First-principles data

Within BEEF-vdW, rhombohedral TiInTl2Cl6 [No. 148] is found to have a max. atomic spin moment ms of 0.892 μ_B.

Within BEEF-vdW, TiMnO4 [P21/c] is found to have a max. atomic spin moment ms of 2.607 μ_B.